DFT results

| crystal | space group | system | method | remark | result |
|---|---|---|---|---|---|
| tetragonal Y2MnPt9 | I4/mmm | - | PET-OMat-S (machine-learned potential) | not the ground state; without LO-TO splitting | highest zone-center phonon frequency 265 cm⁻¹ |
| TiAsTe4 | P2/m | - | r²SCAN | - | reflectance at 589 nm 38.56 %; refractive index at 589 nm 2.990; extinction coefficient at 589 nm 1.883; refractive index at 193 nm 1.037; extinction coefficient at 193 nm 1.140 |
| orthorhombic NaNCO | Cmcm | - | r²SCAN+rVV10 | - | volume 13.8 Å³ per atom |
| tetragonal Hf2N | I4_1/amd | +2.4% [110] uniaxial strain, lateral dimensions fixed | r²SCAN | - | mean distance to the nearest neighbour 2.208 Å; shortest distance from Hf to its first shell of neighbours 2.208 Å; longest distance from Hf to its first shell of neighbours 2.254 Å |